Calculated properties

* clean Ir(111) surface, band of the bend of IrH bonded to 9 Ir (the higher in wavenumber of 2 such; one mode per cell) at the reacting site before the step C5H5* + H* → CpH (earlier: CpH dissociates at a bond to H), 1.0 nm² cell: DFT-PBEsol (remark: not checked against measurements) IR intensity per cell from the dynamic dipole normal to the surface 0.1 km/mol
* α-cristobalite SiO2(101) with 4.9 single silanols per nm², band of the skeletal bend at Si bonded to four O (mixed with the Si-O stretch of O bonded to C and Si; torsion of OH bonded to Si; one mode per cell) at the reacting site after the step O-H* + Si(nPr)(OMe)3 → O-Si(OMe)3* + C3H8, 1.6 nm² cell: r2SCAN+rVV10 (remark: such values missed their lab check in r2SCAN+rVV10; the product may have lower forms) harmonic frequency 839 cm-1
* non-crystalline In–Ga–Zn oxide with [In]:[Ga]:[Zn] = 1:2:1, O atom (bonded to 1 In and 2 Ga; to 1 In, 2 Ga and 1 Zn without the defect; 2.56 Å from the defect) at an O vacancy holding one H (charge -1; as H on metal; the missing O was bonded to 2 In, 1 Ga and 1 Zn; nearest metals Zn at 1.9 Å, In at 2.3 Å, In at 2.3 Å, Ga at 2.5 Å and In at 3.4 Å): LAK on r2SCAN geometries (remark: such values missed their lab check; a learned potential made the glass; it may ionize in a larger cell; metals trap two of the electrons, and in HSE06 such forms are almost never as stable as charge +1) oxygen-17 quadrupolar coupling C_Q 4.70 MHz
* zinc-blende GeSi (space group F-43m), Cr on Ge's site, ordered model, charge -1, 3 unpaired electrons, no free-carrier scattering, 1e20 defects/cm³: HSE06 (partly with r2SCAN force constants) + T-matrix and Boltzmann transport (remark: the same calculation in r2SCAN missed its lab check on dopants that give free carriers; leaves out scattering by the defect's spin or reorientation; rough, as its electronic state depends on the k-points; the real, disordered material conducts heat much less well; rough, as an atom is too loosely held to be harmonic) lattice thermal conductivity κL at 300 K for a boundary mean free path of 20 nm 7.67 W/(m·K), lattice thermal conductivity κL at 300 K for a boundary mean free path of 100 nm 14.8 W/(m·K), lattice thermal conductivity κL at 300 K for a boundary mean free path of 1000 nm 21.0 W/(m·K)
* extra copper atom in an interstitial position near the (001) Si/SiO2 boundary (atomistic model 2), 2.7 Å into the Si from interface 1, bonded to 1 O + 6 Si at charge +1, bonded to 1 O + 1 Si at charge -1: DFT-HSE06 (remark: one site in one model; a metastable level; includes a wider rearrangement of the stack; its depth differs with its charge) 0/-1 CTL with respect to the VBM of Si 0.80 eV, trap depth below the Si conduction band, 0/-1 transition 0.32 eV, 0/-1 trap level above the valence band edge of amorphous SiO2 4.56 eV, EC − Et (0/-1, a-SiO2) 2.91 eV
* [TeOF(OH)2]⁻(aq), seesaw, singlet: ωB97M-V/SMD//B3LYP-D4 with no outer waters E_HOMO -9.718 eV, lowest virtual orbital energy εL (possibly a diffuse state) 0.735 eV, continuum solvation energy -306.4 kJ/mol, electric dipole moment μ (centre-of-mass origin) 6.74 D
* hydroxylated wurtzite ZnO(0001), with 5.6 bridging OH per nm², Ti atom (in C9H21O3Ti; bonded to 3 O, and to 2 O of the surface) of the adsorbed product of the step O-H* + Ti(OiPr)4 → O-Ti(OiPr)3* + iPrOH, coverage 0.92 per nm²: HSE06 ΔSCF on r2SCAN+rVV10 geometries (remark: its lab check passed, but had no case like this; the slab has an unscreened polarization field; the slab's own field lowers the top's lines by roughly 0.2 eV against the substrate's; its calibration, in a metal, may not carry over; the product may have lower forms; less sure for a transition metal in a compound) Ti 2p3/2 core ionization energy (relative to the vacuum level of the surface with no adsorbate, calibrated using one experimental peak) 459.70 eV
* Si(111) with a single bromine atom chemisorbed on each first-layer silicon atom, etch step (*Si)3SiBr + H2O(g) + H2O(g) → (*Si)3Si(OH) + HBr(g) + H2O(g) (H2O replacing Br, with a second H2O as the proton's relay), 1.15 nm² cell: transition-state theory on r2SCAN+rVV10 (remark: this method missed its lab check on barriers) log10 k (k in s⁻¹, reaction from the adsorbed state, 25 °C) -16.7, log10 k (k in s⁻¹, reaction from the adsorbed state, 250 °C) -6.4, log10 k (k in s⁻¹, reaction from the adsorbed state, 600 °C) -1.1
* amorphous ternary oxide containing indium and gallium in a mole ratio of 1 to 5, Ga atom (bonded to 4 O at 1.80 to 1.88 Å) (the higher in coupling of 2 such), defect-free, quenched sample 4: DFT-r2SCAN (remark: such values missed their lab check; a learned potential made the glass) ⁷¹Ga quadrupolar coupling constant C_Q 25.0 MHz, quadrupolar asymmetry parameter ηQ 0.35
* fcc Cu Σ9 (114)[1-10] symmetrical tilt grain boundary containing Si, substituting for Cu, 0.92 solute atoms per nm²: PBEsol + Landauer transport (remark: the same calculation in r2SCAN missed its lab check on pure metals' clean boundaries; a lower structure may exist; may not be converged) segregation-induced change in GB specific resistance 0.037 fΩ m², specific resistance 0.155 fΩ m², electron reflection coefficient R (mean) 14.9 %, Landauer conductance per unit cross-sectional area 0.9651 ×10¹⁵ S/m²
* GaN (space group P63mc), Ni on Ga's site at the threading edge (a-type) dislocation, Burgers vector 1/3⟨11-20⟩, line along [0001], glide plane (1-100), core structure: 8 ring, one defect per 10.4 Å of line: DFT-r2SCAN dNN(Ni) at the dislocation core, q = -1 1.85 Å, Löwdin charge on Ni at the dislocation core in charge state -1 1.11 e, Hirshfeld-projected atomic moment of nickel at the dislocation core for defect charge -1 1.38 Bohr magnetons, distance of the lowest-energy site from the dislocation core centre, charge state -1 0.5 Å, percentage excess in Voronoi volume, in the pristine core, at its preferred site in charge state -1 6.8 %
* one Zr atom adsorbed on a monolayer of h-BN: transition-state theory on PBEsol with r2SCAN+rVV10's prefactor (remark: the same calculation in r2SCAN+rVV10 missed its lab check on barriers; a closer site of lower spin may have been missed) per-path rate constant for hopping in the lowest-barrier direction at 25 °C 5.5e+06 s⁻¹, per-path rate constant for hopping in the lowest-barrier direction at 100 °C 7.8e+07 s⁻¹, per-path rate constant for hopping in the lowest-barrier direction at 250 °C 1.6e+09 s⁻¹, per-path rate constant for hopping in the lowest-barrier direction at 400 °C 8.5e+09 s⁻¹
* diamond-cubic Ge (space group #227), bismuth substitutional neighboring a monovacancy, at the measured lattice, charge 0, spin 1/2, about Cs symmetry, nucleus: Bi with 3 Ge at 2.76 to 2.77 Å, part of the defect, 3.28 Å from the atom with the most spin: r2SCAN on HSE06 geometries (remark: probably depends on the cell's size; sensitive to the k-mesh; rough, as it's sensitive to the k-mesh; the isotropic part lacks core polarization) isotropic ²⁰⁹Bi hyperfine coupling a 176 MHz, anisotropic ²⁰⁹Bi hyperfine constant b (A∥ = a + 2b) 14.1 MHz
* Cl elimination from adsorbed SiH3Cl to adsorbed SiH3 on Si-terminated PtSi(011) (lattice axes b < a < c) carrying 15.8 preadsorbed Si/nm², 1.58 nm² cell: rev-vdW-DF2 (remark: this method missed its lab check on clean surfaces' barriers; the search may have missed a lower arrangement of the layer) activation barrier relative to the adsorbed reactant 0.46 eV, energy of the activated complex relative to the reactant in the gas phase 0.08 eV
* MoF4–F bond-breaking step MoF5* → MoF4* + F* on Si-terminated t-MoSi2(112) with 6.5 CH3 nm⁻² preadsorbed, 1.24 nm² cell: RPBE//rev-vdW-DF2 (remark: the surface itself rearranges; the layer rearranges into a higher form than its reference, and a lower one may exist; the layer has a lower arrangement that the search missed; the saddle has no imaginary mode on a rigid slab; may include a further rebuilding of the surface; the reactant is unbound in this method, so this means little) activation barrier relative to the adsorbed reactant 0.43 eV
* rock-salt MgO, technetium at the magnesium position, net spin 2 μB at charge +1 and 1 μB at charge 0: HISS (remark: such values missed their lab check) Franck–Condon relaxation energy in charge state +1 after a vertical transition from charge state 0 1.27 eV, mean number of phonons emitted (Huang–Rhys factor) on relaxing in charge state +1 from the charge 0 geometry 15, effective harmonic phonon energy of the q = +1 potential energy curve in the +1/0 configuration coordinate diagram 80 meV, Franck–Condon relaxation energy in charge state 0 after a vertical transition from charge state +1 1.28 eV, mean number of phonons emitted (Huang–Rhys factor) on relaxing in charge state 0 from the charge +1 geometry 16, effective harmonic phonon energy of the q = 0 potential energy curve in the +1/0 configuration coordinate diagram 79 meV